Simulation summary

PBEsol on HSE06 geometries predicts that an O vacancy (charge 0; 0.2 Å into the amorphous InGa3Zn2O8 from the interface; nearest its centre are Ga at 1.4 Å, Zn at 1.9 Å and O at 2.0 Å) in a stack of a-Al2O3/a-InGa3Zn2O8 stack (remark: atoms' shifts narrowly missed their lab check; one small model of the interface) has an initial-state Ga 2p XPS shift produced by the defect at a single atomic site 1.4 Å from its center of -0.21 eV, an initial-state Zn 2p XPS shift produced by the defect at a single atomic site 1.9 Å from its center of 0.40 eV, an initial-state O 1s XPS shift produced by the defect at a single atomic site 2.0 Å from its center of -0.51 eV, an initial-state Al 2p XPS shift produced by the defect at a single atomic site 2.2 Å from its center of -0.09 eV, a defect-induced O 1s XPS binding energy shift in the initial-state approximation for an atom located 2.7 Å from the center of the defect, ranked 3rd of the 3 types there in descending order of value of -0.41 eV and a defect-induced O 1s core-level binding energy shift (initial-state approximation, single atom at 2.7 Å from the defect centre, 2nd highest in value of 3 groups there) of 0.19 eV.